First-principles data

Within PET-OMat-S (machine-learned potential), TiCoNi2Al2 (#38) is found to have a formation energy from the elements of -0.47 eV/atom. Hf2ZrTi3N6 (Cm) was studied in GGA-PBEsol, where its formation energy from the elements equals -1.93 eV/atom. YSc2B3N6 (#5) was studied in GGA-PBEsol, where its formation energy from the elements equals -1.10 eV/atom. Within SevenNet-0 (machine-learned potential), TaW2MoS8 (P-6m2) (remark: doubtful: it includes the strain energy of another functional's geometry) is found to have a formation energy from the elements of -0.90 eV/atom. HgZnSTe (P3m1) was studied in GGA-PBE (remark: doubtful: it includes the strain energy of another functional's geometry), where its formation energy from the elements equals -0.34 eV/atom. YSbI6 (R3) was studied in PET-MAD-S 1.6+D3(BJ) (machine-learned potential), where its formation energy from the elements equals -1.28 eV/atom. BaSrHf2O6 (#123) was studied in GGA-PBEsol, where its formation energy from the elements equals -3.39 eV/atom. InTeI (#14) was studied in PBE+D3(BJ), where its formation energy from the elements equals -0.53 eV/atom.